Calculated properties

YSeO3F(010) surface (P2_1/m), 7.0-Å-thick slab by r2SCAN meta-GGA → ionization energy 6.91 eV
YI3 (R-3), sheet, 1 layer by rev-vdW-DF2 → ionization energy 6.63 eV
Sc4S5Se (C2/m), (010) surface, 5.5 Å film by r2SCAN meta-GGA → ionization energy 5.37 eV
SnSi3C2Ge2 (Fmm2), (110) surface, 12.3 Å film by r2SCAN meta-GGA → ionization energy 4.86 eV
Ca2LaTaO6(010) surface (C2/m), 8.8-Å-thick slab by HSE06 hybrid DFT (remark: doubtful: the cells may differ in a second way, such as a distortion that only some of them made, so their differences needn't come from the stated change) → ionization energy 6.95 eV
RhGaSe3, neutral vacancy on the Rh sublattice (VRh) in a sheet, 20-site supercell by TASK (remark: doubtful) → ionization energy 5.57 eV
In3PAs2(100) surface (Imm2), 8.5-Å-thick slab by HSE06 hybrid DFT → ionization energy 5.40 eV
ZrS2Br2, Cl on the Br site (ClBr) in a sheet, 3.57% Cl doping by WC (remark: doubtful: the result may have an error that comes from the set-up or the analysis) → ionization energy 6.08 eV
In2AlPSb2(100) surface (I-4m2), 8.8-Å-thick slab by vdW-DF3-opt2 → ionization energy 4.87 eV
BeZnSn2As4(100) surface (I-4), 11.4-Å-thick slab by r2SCAN meta-GGA → ionization energy 5.08 eV
CaAuBiSe3(010) surface (P2_1/m), 6.0-Å-thick slab by HSE06 hybrid DFT → ionization energy 5.49 eV
MgSbSe2Br(010) surface (C2/m), 7.9-Å-thick slab by HISS+SOC → ionization energy 6.51 eV